Q: What does harmonic transition-state theory on optB88-vdW//rev-vdW-DF2 give for the decomposition of surface-bound (CH3)2NNH2 to surface-bound CH3N(CH2)NH2 and H on Ru(0001) with 2.0 coadsorbed CH2CHCHCH2 per nm² (1.02 nm² cell) (remark: the same calculation in rev-vdW-DF2 missed its lab check on clean surfaces' barriers; any barrier to entering the layer is left out; may be too fast, as any rise to the separated fragments isn't counted)?
A: The log10 of the reaction probability per collision from the gas (300 °C, if the layer doesn't block it) is -0.1.

Q: What does harmonic transition-state theory on optB88-vdW//rev-vdW-DF2 give for O3* → O2* + O* on Cp-precovered Rh(211) (1.7 Cp/nm²) (1.78 nm² cell) (remark: the same calculation in rev-vdW-DF2 missed its lab check on clean surfaces' barriers; the search may have missed a lower arrangement of the layer; no saddle was found on the path)?
A: The log10 of the reaction probability per collision from the gas (300 °C, if the layer doesn't block it) is 0.0.

Q: What does harmonic transition-state theory on rev-vdW-DF2 give for the cleavage of adsorbed CH3CH2OH to adsorbed CH2CH2OH plus adsorbed H on Mo(110) precovered to 1.1 PhMe per nm² (1.75 nm² cell) (remark: this method missed its lab check on clean surfaces' barriers; any barrier to entering the layer is left out)?
A: The log10 of the reaction probability per collision from the gas (300 °C, if the layer doesn't block it) is -2.7.